Computed values

rhombohedral C3MgZr4 (R-3m) by DFT-r2SCAN → wavelength of the reflectance dip 660 nm, R at the reflectance dip 45 %